Computed values

glassy MgSiO3, reaction Mg-O + HCl → Mg-Cl + H-O of one molecule with one Mg-O bond, at one 3.71 Å bond picked for a low transition state, with the attacked Mg bonded to 5 O, and the leaving O to 2 Si and 1 Mg at angles of 66°, 116° and 143° to the bond, before the molecule comes by r²SCAN+rVV10 (remark: a learned potential made the glass) -> q_Bader(attacked Mg) 1.71 e, Bader charge on the leaving O atom -1.68 e